Within SevenNet-0 (machine-learned potential), the Ga$_{\mathrm{Zn}}$ defect in Sc$_2$ZnO$_4$ (Fd-3m, No. 227) (1 out of 4) is found to have a substitution energy of 0.35 eV.
Within r2SCAN+rVV10, the Al$_{\mathrm{Zn}}$ defect in KLiZnO$_2$ (C2/m, No. 12) (1 out of 6) is found to have a substitution energy of -1.90 eV.
Within r2SCAN+D3(BJ), the Te$_{\mathrm{Mg}}$ defect in MgAl$_2$O$_4$ spinel (Fd-3m, No. 227) (1 out of 8) (remark: doubtful: it includes the strain energy of another functional's geometry) is found to have a substitution energy of 9.66 eV.
The Mg$_{\mathrm{Tl}}$ defect in Tl$_2$Pd$_3$Se$_4$ (Fmmm, No. 69) (1 out of 8) was studied in DFT-HSE06 (remark: doubtful: it includes the strain energy of another functional's geometry), where its substitution energy equals 0.78 eV.
The Zn$_{\mathrm{Li}}$ defect in LiSb$_3$O$_8$ (P2$_1$/c, No. 14) (1 out of 4) was studied in DFT (LDA) (remark: doubtful: it includes the strain energy of another functional's geometry), where its substitution energy equals 0.91 eV.
The In$_{\mathrm{Zn}}$ defect (site 3 of 3) in Zn$_7$Al (P-6m2, No. 187) (1 out of 21) was studied in MACE-MPA-0 (machine-learned potential), where its substitution energy equals 0.55 eV.
Within DFT-r2SCAN, the Si$_{\mathrm{Al}}$ defect (site 1 of 2) in ordered Ga$_{0.25}$Al$_{0.75}$As (I-42m, No. 121) (1 out of 15) (remark: doubtful) is found to have a substitution energy of 2.16 eV.
Ge substituting for Bi in CsLiTlBi (R3m) (1 in 8) was studied in MACE-MPA-0 (machine-learned potential), where its substitution energy equals 0.98 eV.
The Sn$_{\mathrm{Si}}$ defect in K2NiF4-type Ca$_2$SiO$_4$ (1 out of 9) was studied in DFT-PBEsol, where its substitution energy equals 4.95 eV.
The Cd$_{\mathrm{V}}$ defect in TiVCl$_6$ (C2/m, No. 12) (1 out of 4) was studied in vdW-DF-cx (remark: doubtful: it includes the strain energy of another functional's geometry), where its substitution energy equals 1.17 eV.
Within DFT-PBEsol, the Ti$_{\mathrm{Ta}}$ defect in TaAu$_4$ (I4/mmm, No. 139) (1 out of 5) is found to have a substitution energy of -0.69 eV.
Within r2SCAN+D3(BJ), the P$_{\mathrm{Se}}$ defect (site 5 of 5) in Hf$_2$TiSSe$_5$ (Cm, No. 8) (1 out of 15) is found to have a substitution energy of 1.92 eV.
Within r2SCAN+SOC, the Ge$_{\mathrm{In}}$ defect in RbInAs (C2/m, No. 12) (1 out of 12) (remark: doubtful: it includes the strain energy of another functional's geometry) is found to have a substitution energy of 1.25 eV.
The Ag$_{\mathrm{Cd}}$ defect (site 1 of 3) in Mg$_2$Cd$_3$ZnS$_6$ (P3m1, No. 156) (1 out of 12) was studied in N12 (remark: doubtful: it includes the strain energy of another functional's geometry), where its substitution energy equals 2.07 eV.
Within r2SCAN+rVV10, the Si$_{\mathrm{Cu}}$ defect in B2 PdCu (Pm-3m, No. 221) (1 out of 16) is found to have a substitution energy of -2.51 eV.
Within DFT-PBEsol, the Sc$_{\mathrm{Nb}}$ defect in Ta$_2$NbMo$_5$ (I4/mmm, No. 139) (1 out of 4) is found to have a substitution energy of 1.00 eV.